compound, space group, method, largest spin moment within a sphere [μB], observed
Bi2CuO4, "I4/mmm, no. 139", r2SCAN+U, 0.57, "Bi2CuO4 (P4/ncc): ordered moment 0.63 μB (for Cu, very low temperature)"